| Formula | System | Functional | Remark | Result |
|---|---|---|---|---|
| reaction CO* → C* + O* on Si-terminated hexagonal MoSi2(10-11) | - | r²SCAN+rVV10//rev-vdW-DF2 | the same calculation in rev-vdW-DF2 missed its lab check | activation barrier from the adsorbed reactant 1.08 eV; energy of the transition state relative to the gas-phase reactant -0.37 eV |
| the reaction cyclo[C(C)CCHCHCHCH]* → CCHCHCHCHCC* on Ru(10-15) | - | rev-vdW-DF2 | this method missed its lab check | activation barrier from the adsorbed reactant 0.82 eV |
| bond scission in AlH(CH₃)₂* to give AlH(CH₃)* and CH₃* on Al-terminated θ-CuAl₂(001) with a pre-existing acac adlayer of 2.2 ligands per nm² | 1.83 nm² cell, acac: acetylacetonate | r²SCAN+rVV10//rev-vdW-DF2 | the same calculation in rev-vdW-DF2 missed its lab check on clean surfaces' barriers; the surface itself rearranges; the layer rearranges into a lower form than its reference; the layer has a lower arrangement that the search missed; counts from the reactant's rearranged layer | activation barrier from the adsorbed reactant 0.06 eV |
| the reaction Ti(NH2)Cl2* → Ti(NH)Cl2* + H* on N/Ti-terminated TiN(100) | - | r²SCAN+rVV10//rev-vdW-DF2 | the same calculation in rev-vdW-DF2 missed its lab check | activation barrier from the adsorbed reactant 0.97 eV |
| the reaction TiF* → Ti* + F* on Al-terminated Al3Ti(110) | - | rev-vdW-DF2 | this method missed its lab check | activation barrier from the adsorbed reactant 1.05 eV |
| bond scission of adsorbed CH₃NH that gives CH₃N* and H* on copper (111) | - | optB88-vdW//rev-vdW-DF2 | the same calculation in rev-vdW-DF2 missed its lab check | activation barrier from the adsorbed reactant 1.37 eV |
| bond scission of adsorbed SiHCl₃ that gives SiHCl₂* and Cl* on molybdenum (111) | - | rev-vdW-DF2 | this method missed its lab check; it probably has a faster way to split; the saddle is mainly another motion than the bond's breaking | activation barrier from the adsorbed reactant 0.20 eV; energy of the transition state relative to the gas-phase reactant -0.52 eV |
| reaction iPr-dad* → 2 CH3CH(CH3)NCH* on Ni(111) | iPr-dad: 1,4-diisopropyl-1,4-diazabutadiene | rev-vdW-DF2 | this method missed its lab check | activation barrier from the adsorbed reactant 0.45 eV; energy of the transition state relative to the gas-phase reactant -2.21 eV |
| splitting of surface-bound SiH₄ into surface-bound SiH₃ and H on the Co/Si-terminated (100) face of CoSi already carrying 20.5 adsorbed cobalt atoms per square nanometer | surface cell area 1.17 nm² | r²SCAN+rVV10//rev-vdW-DF2 | the same calculation in rev-vdW-DF2 missed its lab check on clean surfaces' barriers; the energy of spin polarization is rev-vdW-DF2's; it may split as it lands; the barrier may be too low, as DFT didn't follow the whole path; the slab's lower magnetic state isn't used | activation barrier from the adsorbed reactant 0.04 eV |
| reaction CH3NH2* → CH2NH2* + H* on Si-terminated ZrSi2(021) (axes c < a < b) | - | optB88-vdW//rev-vdW-DF2 | the same calculation in rev-vdW-DF2 missed its lab check | activation barrier from the adsorbed reactant 1.28 eV; energy of the transition state relative to the gas-phase reactant 0.18 eV |
| reaction Ti(CH3NCH2)(N(CH3)2)* → Ti(N(CH3)2)* + CH3NCH2* on Si-terminated C49-TiSi2(021) (axes a < c < b) | - | rev-vdW-DF2 | this method missed its lab check | activation barrier from the adsorbed reactant 0.92 eV |
| reaction IrCp(CO)* → Ir(Cp)* + CO* on Ir(211) | - | RPBE//rev-vdW-DF2 | - | activation barrier from the adsorbed reactant 0.53 eV |
| TaN(101̄1) surface reaction Ta(NH₃)Cl₄* → Ta(NH₃)Cl₃* + Cl* (ε phase, N-terminated slab) | - | r²SCAN+rVV10//rev-vdW-DF2 | the same calculation in rev-vdW-DF2 missed its lab check; the saddle is mainly another motion than the bond's breaking | activation barrier from the adsorbed reactant 0.11 eV |
| dissociation step c-CH(SiCl)CHCHCHCH(ad) → c-C5H5(ad) + SiCl(ad) on the Si-terminated (011) facet of IrSi (axis convention b < a < c) | - | r²SCAN+rVV10//rev-vdW-DF2 | the same calculation in rev-vdW-DF2 missed its lab check | activation barrier from the adsorbed reactant 0.90 eV |
| splitting of surface-bound MoH into adsorbed molybdenum and hydrogen atoms on Si-terminated Mo₃Si(110) | - | RPBE//rev-vdW-DF2 | - | activation barrier from the adsorbed reactant 0.46 eV |
| the reaction RhCl(PF3)2* → Rh(PF3)2* + Cl* on Rh(111) | - | rev-vdW-DF2 | this method missed its lab check; it probably has a faster way to split | activation barrier from the adsorbed reactant 0.07 eV; energy of the transition state relative to the gas-phase reactant -3.25 eV |